Simulation summary

* triclinic Y6As2PS3 (P-1): HSE12s DOS within ~0.4 eV of E_F 0.281 states/eV per atom
* monoclinic Ge5Te6 (C2/m), point defect Sb_Ge (site 2 of 3), 1/15 substitution: r²SCAN DOS within ~0.4 eV of E_F 0.421 states/eV per atom
* tetragonal RhV7 (I4/mmm): GGA-PBEsol DOS within ~0.4 eV of E_F 0.972 states/eV per atom
* Y6In2CO (Fm-3m), neutral In interstitial, 30-atom cell: HSE DOS within ~0.4 eV of E_F 0.414 states/eV per atom
* rhombohedral Sn5Ni5NbZr4 (R3m), point defect Ge_Sn (site 5 of 5), 1/15 substitution: HSE DOS within ~0.4 eV of E_F 0.209 states/eV per atom
* tetragonal Pd4SrSi2 (P42/mnm), neutral point defect Sr_i, 28-site supercell: HSE (remark: doubtful: the cell, or its vacuum, may be too small for this result) DOS within ~0.4 eV of E_F 0.313 states/eV per atom
* trigonal Sn2AlBa3O9 (P-3m1): r2SCAN+rVV10 DOS within ~0.4 eV of E_F 0.592 states/eV per atom
* monoclinic TaNb2VO8 (P2/m), point defect Fe_Nb, 1/4 substitution: HSE DOS within ~0.4 eV of E_F 0.003 states/eV per atom, net spin magnetisation per cell 9 μ_B, maximum spin magnetic moment on a single atom 3.549 μ_B